Simulation summary

compound & symmetry & case & functional & remark & result \\
\hline
freestanding (101)-oriented HfO2 thin film 4 cation layers thick, cut from the ferroelectric orthorhombic Pca2_1 phase & - & polar axis: c, cell area: 36 Å², adsorbed H2O: 3 per face, H⁺ moved from positive to negative face: 1 & HSE06 on r2SCAN+rVV10 geometries & not checked against measurements; the bare film is only metastable & ΔE per cell for H2O uptake by the bare film (ΔE < 0 is favorable) -8.288 eV \\
a-InGaZnO4 with 6.9 surface OH sites per nm² & - & band of the bend of OH bonded to two Zn (mixed with the W-F stretch of F bonded to W; the lower in wavenumber of 2 such; one mode per cell) at the reacting site before the step O-H* + O-WF5* → (O)2WF4* + HF (earlier: WF6 binds at O-H and loses F as HF), slab model with a cell area of 1.2 nm² & r2SCAN+rVV10 & not checked against measurements; one small patch, and a learned potential made the glass & IIR per cell (E ⊥ surface) 24 km/mol \\
amorphous In-Zn oxide (In:Zn = 1:5) & - & O atom (neighbours Zn at 1.92 Å (which has 4 O), Zn at 1.95 Å (3 O), Zn at 2.04 Å (4 O), Zn at 2.08 Å (4 O); 3.32 Å from the defect) at an O vacancy (charge 0; the missing O was bonded to 1 In and 3 Zn; nearest metals Zn at 1.7 Å, In at 1.8 Å, Zn at 2.1 Å, Zn at 2.2 Å and Zn at 3.2 Å) & HSE06 ΔSCF on r2SCAN geometries & not checked against measurements; a learned potential made the glass; includes a lasting rearrangement of the glass & O 1s BE shift vs. mean O BE of the defect-free film 0.58 eV \\
α-GaN & - & substitutional silicon on the nitrogen site (SiN), charge state 0, 1 unpaired electron, defect density 1e20 cm⁻³, isotropic average & r2SCAN + T-matrix and Boltzmann transport & this method missed its lab check; leaves out scattering by the defect's spin or reorientation; the change in the bonds probably reaches beyond the atoms calculated & lattice thermal conductivity κL at 300 K for a boundary mean free path of 20 nm 14.6 W/(m·K); lattice thermal conductivity κL at 300 K for a boundary mean free path of 100 nm 29.0 W/(m·K); lattice thermal conductivity κL at 300 K for a boundary mean free path of 1000 nm 47.6 W/(m·K) \\
CCHCHCHCHCC adsorbed on Al/Cu-terminated θ-CuAl2(101) & - & - & r2SCAN+rVV10//rev-vdW-DF2 & the same calculation in rev-vdW-DF2 missed its lab check & formation energy relative to CH4(g) and H2(g) 11.22 eV \\
MoSi2 & I4/mmm, no. 139 & brittle cleavage along a (001) sheet of C solutes occupying Si lattice sites, C11b structure, 2.44 C per nm² or 1 per 4 primitive cells of the plane, charge-neutral cell, cleaved between atomic planes 1.33 Å apart, Si-terminated on both sides & DFT (r2SCAN) & - & traction at a rigid opening displacement of 0.25 Å 24.4 GPa; traction at a rigid opening displacement of 0.45 Å 30.4 GPa; traction at a rigid opening displacement of 0.56 Å 31.1 GPa; traction at a rigid opening displacement of 0.65 Å 30.7 GPa; traction at a rigid opening displacement of 0.9 Å 27.1 GPa; traction at a rigid opening displacement of 1.4 Å 15.1 GPa \\
amorphous HfO2 between TiN(001) electrodes & - & Ti atom (bonded to 5 N at 2.00 to 2.16 Å and 1 F at 2.17 Å; bonded to the added F; in the electrode's outer plane) at F on O's site (2.0 Å into the amorphous HfO2 from the electrode's outer plane) in a stack & LAK ΔSCF on r2SCAN geometries & atoms' shifts narrowly missed their lab check; one small model of the interface; the stack has a lower, rebuilt form & ΔEB(Ti 2p) relative to the same atom in the defect-free system -0.21 eV \\
free-standing (001) slab of monoclinic (P21/c) ZrO2 with 6 cation layers & - & (2×1) supercell, clean surfaces, 2 N_O + 1 V_O per 54 Å², dopants in the outermost cation layer & one-shot HSE06 on r2SCAN+rVV10 orbitals and geometries & not checked against measurements & energy of solution of nitrogen from NH3, releasing H2O 2.475 eV per N \\
HBr-dosed m-WO3(001), initially clean, at an uptake of 1.8 HBr nm⁻² & - & removal of one surface atom as WO2Br2(g), in-plane supercell area: 1.08 nm2 & r2SCAN+rVV10 & not checked against measurements; an upper bound & energy required for removal at the least strongly held site found, any ligands being taken from the surface 4.48 eV \\
Al7BN8 & Cm, no. 8 & tungsten interstitial defect (W_i), alloy with ordered site occupancies & DD-RSH-CAM & this charge state isn't settled & nearest-neighbour W–N distance, charge state +6 1.77 Å; nearest-neighbour W–N distance, charge state +5 1.76 Å; nearest-neighbour W–N distance, charge state +2 1.95 Å; nearest-neighbour W–B distance, charge state +1 1.90 Å; nearest-neighbour W–B distance, charge state 0 1.84 Å; nearest-neighbour W–B distance, charge state -1 1.85 Å \\
amorphous 2:3:1 indium-gallium-zinc oxide & - & O atom (bonded to 1 In and 2 Ga at 1.83 to 2.10 Å), quenched sample no. 4, free of defects & r2SCAN with semicore states & such values missed their lab check; a learned potential made the glass & ¹⁷O quadrupolar coupling constant C_Q 5.62 MHz \\
gaseous TeCl(OtBu) & - & name: (tert-butoxo)chlorotellurium & ωB97X-D3(BJ) & - & zero-point energy 3.474 eV \\
reaction Zr(N(CH3)2)3(Cp)* + H* → Zr(N(CH3)2)3* + CpH* on Si-terminated ZrSi2(021) (axes c < a < b) & - & - & RPBE//rev-vdW-DF2 & a much lower path may exist; only an estimate, as no saddle converged & reaction barrier referenced to the separately adsorbed reactants 1.73 eV \\
interstitial O near the SiO2 interfaces with the +c and −c polar faces of 4H-SiC (interface model 3) & - & 0.7 Å into the amorphous SiO2 from interface 1, the Si face, (0001), of 4H-SiC against SiO2, bonded to 1 C + 1 Si at charge +2, bonded to 2 Si at charge -2 & TASK & one site in one model; one charge is only metastable; the same calculation in HSE06 missed its lab check & (+1/0) charge transition level above the VBM of 4H-SiC -0.13 eV \\
rupture of the Si–N linkage of Si(NH2)F2-NHSiH3, a molecular model of silicon nitride, by HF together with HCl in aqueous medium & - & 3 additional explicit water molecules, 1 M preassociated etchant, associative pathway & B3LYP-D4/C-PCM & this method missed its lab check; probably overstates the barrier, as another protonated group would leave first; ωB97M-V's Si-N barriers are far below those from measured etch rates & Gibbs free energy at 25 °C of the upper point relative to the lower point (points taken from the ωB97M-V barrier) 57.5 kJ mol⁻¹ \\
the reaction CH3CH2I* → C2H5* + I* on Mo(110) precovered with 2.9 (CH3)3CN per nm² & - & 1.75 nm² cell & rev-vdW-DF2 & this method missed its lab check on clean surfaces' barriers; the clean surface's cell may differ in width & transition-state destabilization relative to the clean surface, both energies referenced to the gas (positive = less stable) 0.48 eV \\
non-crystalline Ga-Zn oxide of metal composition Ga:Zn = 5:1 & - & O atom (bonded to 2 Ga and 1 Zn; 2.02 Å from the defect) at interstitial H (charge -1; as a hydroxyl; nearest metals Ga at 2.4 Å, Ga at 2.5 Å, Ga at 2.5 Å, Ga at 2.7 Å and Ga at 2.9 Å) & LAK on r2SCAN geometries & such values missed their lab check; a learned potential made the glass; metals trap two of the electrons; includes a lasting rearrangement of the glass & ¹⁷O quadrupolar coupling constant C_Q 5.50 MHz \\
Ti/C co-substituted zinc-blende Al0.67Sc0.33N with cation-site Ti and anion-site C fractions of 8.33% and 8.33% respectively & - & fully relaxed Al28Sc16Ti4C4N44 supercell, one special quasi-random structure & r2SCAN+rVV10 & - & effective coordination number around Al 4.0; average bond length lav of Al 1.922 Å; effective coordination number around Sc 4.0; average bond length lav of Sc 2.081 Å; effective coordination number around Ti 4.0; average bond length lav of Ti 1.961 Å \\
2H-MoSe2 & P63/mmc & Co on Mo's site & hybrid DFT (HSE06) & this method missed its lab check on levels & photoluminescence linewidth at 300 K for recombination of a valence-band hole with the defect in charge state -2 0.20 eV \\
IrO2 & P42/mnm & I migration by the interstitial mechanism, at the highest saddle for diffusion in three dimensions, I next to 5 O and 2 Ir & DFT (r2SCAN) & rough, from a coarse k-mesh & V_rel 19.7 Å^3 \\
α-Al2O3 & R-3c & Mg on Al's site next to N on O's site, charge +1, spin 1/2, about C1 symmetry, nucleus: Al with 6 O at 1.83 to 1.98 Å, 2.84 Å from the atom with the most spin & PBEsol on HSE06 geometries & the isotropic part lacks core polarization & isotropic ²⁷Al HFCC 20.5 MHz; axial part b of the aluminum-27 hyperfine interaction (A∥ = A_iso + 2b) 2.48 MHz \\
ZrHfO4 & Pc, no. 7 & substitutional aluminum on the zirconium site complexed with substitutional nitrogen on the oxygen site (AlZr–NO), polar orthorhombic phase, Hf and Zr in alternate (001) planes, charge +1, spin 1/2, on the O site with 1 Hf and 2 Zr at a mean 2.11 Å, about C1 symmetry, nucleus: Al with 4 O at 1.81 to 2.01 Å and 1 N at 1.93 Å, part of the defect, 1.93 Å from the atom with the most spin & r2SCAN on HSE06 geometries & - & quadrupole coupling constant CQ(²⁷Al) -9.45 MHz; Voronoi spin population of the atom -0.006 electrons \\
Al(CH3)2Cl* dissociation to Al(CH3)2* + Cl* on the Al/Rh termination of RhAl(110), Cl-precovered at 5.9 nm⁻² & - & periodic surface cell of 1.01 square nanometres & r2SCAN+rVV10//rev-vdW-DF2 & the same calculation in rev-vdW-DF2 missed its lab check on clean surfaces' barriers; the layer rearranges into a higher form than its reference, and a lower one may exist; an adsorbed state may be short-lived; only an estimate, as no saddle converged & Ea from the adsorbed reactant 0.87 eV \\
clean hexagonal La2O3(0001) & - & surface O atom (bonded to 4 La; 0.9 Å below the adsorbate-free surface's top heavy atom) beside reacted SiCl4 (split into Cl3Si (on La and O) and Cl (on La)), 0.83 nm⁻² coverage & PBEsol ΔSCF on r2SCAN+rVV10 geometries & its lab check passed, but had no case like this; the substrate's O line converged slowly; other products may be lower; a little less sure, as it converged slowly & O 1s binding energy shift relative to the substrate peak -0.21 eV \\